At the r2SCAN+U level, ZnFe7Si4O16 in Pc shows a volumetric mass density of 4.45 g cm⁻³ and an energy above the convex hull of competing phases of 10 meV/atom.

According to DFT (r2SCAN), the (0 0 1) facet of monoclinic SrNd2Ga2O7 in #14 has a specific surface energy of 0.8 J m-2.

According to DFT (r2SCAN), the neutral Fe vacancy in cubic LiFeIr2 in #225 has a total magnetic moment difference (cell with one vacancy minus perfect cell) of 4.81 μ_B.

According to DFT (r2SCAN), monoclinic CsSiAsTe in #15 has a volumetric mass density of 4.28 g cm⁻³ and an atomization energy per atom of 3.17 eV/atom.

According to r2SCAN+rVV10, the (11-20) facet of rhombohedral ordered MgTe0.2Se0.8 in #160 has a specific surface energy of 0.7 J m-2.

According to r2SCAN+rVV10, orthorhombic Ti12GeW2O32 in #69 has a computed energy gap of 2.3 eV.

At the DFT (r2SCAN) level, orthorhombic Ba4ZnO in #63 shows a mean atomic volume of 45 A^3/atom.

According to r2SCAN+rVV10, cubic CdCm2Se4 in #227 has a shear modulus of 17 GPa and an elastic modulus of 46 GPa.

According to hybrid DFT (HSE06), trigonal HfAl4C4 in #156 has a computed energy gap of 0.0 eV.

At the r2SCAN+U level, rhombohedral ErY15Ni15ThO56 in #166 shows a ΔH_f of -2.3 eV/atom.

At the the study of doping limits (r2SCAN, against HSE06's band edges) level, NaIn7As6Te2 in P-4m2 shows a lowest Fermi level attainable by p-type doping, referenced to the VBM of 0.37 eV and an n-type Fermi-level pinning position below the conduction band edge of -0.52 eV.

According to r2SCAN+rVV10, hexagonal CsSc3O5 in #187 has a computed energy gap of 3.3 eV.

According to DFT (r2SCAN), Sr2MgSe2F2 in I4/mmm has a ΔH_f of -2.9 eV/atom.

According to r2SCAN+rVV10, tetragonal Ba3AlO4F in #140 has a ΔH_f of -3.3 eV/atom.

At the DFT (r2SCAN) level, orthorhombic Cr4AlB4 in #71 shows a ΔH_f of -0.4 eV/atom.

According to DFT (r2SCAN), tetragonal Ta2Nb3Ni17TlSb2 in #123 has a volumetric mass density of 9.86 g cm⁻³, an energy above the convex hull of competing phases of 32 meV/atom, an atomization energy per atom of 5.11 eV/atom and a density of states at the Fermi level of 0.41 per eV per atom.